First-principles data

| formula | space group | theory | bandgap (r2SCAN, SOC not included) [eV] |
|---|---|---|---|
| ZrI4 | C2/c, monoclinic | DFT-r2SCAN | 2.04 |
| In2AgPSe2 | I-4m2, tetragonal | DFT-r2SCAN | 0.37 |
| Ba5P2OSe | Cmc21, orthorhombic | DFT-r2SCAN | 0.91 |
| NbCu2KS4 | Ama2, orthorhombic | DFT-r2SCAN | 1.94 |
| Sn3Li4O8 | R-3m, rhombohedral | DFT-r2SCAN | 3.38 |
| HfSr2GeO6 | P4/mmm, tetragonal | DFT-r2SCAN | 2.90 |
| AlAg2LiF6 | Fm-3m, cubic | DFT-r2SCAN | 2.81 |
| Rh2Ca3H12 | P-3m1, trigonal | DFT-r2SCAN | 3.18 |